First-principles data

The complex formed by an In-for-Ga substitution and a Be-for-Ga substitution in hexagonal gallium nitride (charge 0, spin 1/2, about C1 symmetry, nucleus: Ga with 4 N at 1.91 to 1.94 Å, 1.94 Å from the atom with the most spin) was studied in DD-PBE0 on HSE06 geometries (remark: the isotropic part lacks core polarization), where its isotropic hyperfine parameter a(⁶⁹Ga) equals -91.2 MHz and its axial hyperfine coupling constant b of ⁶⁹Ga (with A∥ = a + 2b) equals -0.87 MHz.
F on O's site next to Li on Ga's site in beta-Ga2O3 [C2/m] (charge +2, spin 3/2, on the Ga site with 4 O at a mean 1.84 Å and the O site with 4 Ga at a mean 2.01 Å, about Cs symmetry, nucleus: Ga with 4 O at 1.82 to 1.89 Å, 3.55 Å from the atom with the most spin, mean of 2 alike) was studied in DD-PBE0 on HSE06 geometries (remark: the ground state is unsure; the isotropic part lacks core polarization), where its isotropic hyperfine parameter a(⁶⁹Ga) equals -25.6 MHz and its axial hyperfine coupling constant b of ⁶⁹Ga (with A∥ = a + 2b) equals 0.41 MHz.